compound; space group; system; theory; remark; result
Ba16Hf8S35; P1; -; r2SCAN+rVV10; -; atomic volume 26.9 Å^3/atom
HfRe2; P63/mmc; -; r2SCAN; -; bulk modulus B 276 GPa
BaTi3N4; P4/nmm; -; r2SCAN; -; net spin moment 0.00 Bohr magnetons per atom
BaBeGeO4; P63; -; r2SCAN; -; formation energy per atom -2.63 eV per atom
Sc2Nb2N5H; C2; (30-1) slab; RPBE; -; E_ad of N using RPBE 0.46 eV
TaPd2; I4/mmm; V_Pd⁰ center; LDA; -; vacancy-induced change in total magnetic moment 0.00 μ_B
NaSrCaInO4; P2/c; -; r2SCAN; -; formation energy per atom -2.47 eV per atom
LaCdPSe; P3m1; -; r2SCAN+rVV10; -; "elastic shear modulus 21 GPa; modulus of elasticity 56 GPa"
Cs3GdSc2O6; P63/mcm; -; r2SCANh; the magnetic order is undecided; "maximum on-site magnetic moment 6.89 μ_B; volume magnetization μ_0M 0.40 T; energy gain of the FM state over the most stable alternative spin configuration 0.0 meV per magnetic atom"
pyrochlore neodymium dititanate; -; -; r2SCAN+U; -; bulk modulus B 197 GPa
orthorhombic bismuth(III) sulfide; -; -; an optimally tuned hybrid (PBE-based, with a spin-orbit correction); -; computed band gap indirectness (E_dir − E_g) from the optimally tuned hybrid 0.04 eV
PdCuAl2; Fm-3m; V_Cu⁰ center; r2SCAN; -; vacancy-induced change in total magnetic moment 0.00 μ_B
Cd4Zn12S15; I-43m; V_Cd⁰ center, Cd-rich conditions; r2SCAN+rVV10; -; E_form 2.57 eV
YPt2B; P6222; -; r2SCAN; -; bulk modulus B 171 GPa
W42Tc6Si11; P4mm; -; r2SCAN; -; computed E_g 0.00 eV
Mg2NiRhAs2; Pmn21; (120) slab, spin-paired calculation; r2SCAN; -; surface energy σ 0.85 J m⁻²
Y2NiCuC2; I4/mmm; -; PBEsol; -; "elastic shear modulus 66 GPa; modulus of elasticity 170 GPa"
BaThS4; P21; -; rev-vdW-DF2; -; atomic volume 24.3 Å^3/atom
AgIrO3; Pmma; -; r2SCAN; -; atomic volume 12.2 Å^3/atom
Th2PO2; P-3m1; -; PBEsol; -; "elastic shear modulus 75 GPa; modulus of elasticity 193 GPa"
α-germanium selenide; Pnma; (301) slab; r2SCAN+D4; -; surface energy σ 0.31 J m⁻²
NaSrWReO8; I-4; -; r2SCAN; -; atomic volume 14.3 Å^3/atom
TiTaAuN; P-3m1; -; r2SCAN; -; bulk modulus B 207 GPa
GeSb2Te5; Pnma; -; r2SCAN+rVV10; -; atomic volume 37.2 Å^3/atom